Computed values

crystal  symmetry  theory  energy of formation [eV/atom]
Mg<sub>2</sub>Na<sub>3</sub>O<sub>6</sub>Ta  C2/m  r2SCAN meta-GGA  -2.67
Ag4Br2Cl5  P-1  r²SCAN+rVV10  -0.48
CrGaSe<sub>3</sub>  P2<sub>1</sub>/m  r²SCAN+rVV10  -0.72
CaI<sub>2</sub>·2H<sub>2</sub>O  C2/m  r²SCAN+rVV10  -1.35
GaGePt<sub>6</sub>Sr<sub>2</sub>  C2/m  r2SCAN meta-GGA  -0.76
Ni2Pd8Ag  C2/m  r2SCAN meta-GGA  -0.01
V3Cr  Immm  r2SCAN meta-GGA  0.02
Hf<sub>2</sub>Pt<sub>4</sub>Sb<sub>4</sub>Zr  I-42m  r2SCAN meta-GGA  -0.98